DFT results

r2SCAN meta-GGA run on HfOS (#198) finished: EFG tensor eigenvalue Vzz for Hf = 15.0 ×10²¹ V/m², Hf quadrupolar asymmetry parameter ηQ = 0.00, Hf NQCC (absolute value) = 1221 MHz, highest zero-field quadrupole resonance frequency of the Hf nuclei = 262 MHz, EFG tensor eigenvalue Vzz for O = -2.58 ×10²¹ V/m², O quadrupolar asymmetry parameter ηQ = 0.00
r2SCAN meta-GGA run on Ti₃Ta₃N (#227) finished: EFG tensor eigenvalue Vzz for Ti = -1.27 ×10²¹ V/m², Ti quadrupolar asymmetry parameter ηQ = 0.20, Ti NQCC (absolute value) = 7.56 MHz, highest zero-field quadrupole resonance frequency of the Ti nuclei = 1.61 MHz, EFG tensor eigenvalue Vzz for N = 0.32 ×10²¹ V/m², N quadrupolar asymmetry parameter ηQ = 0.00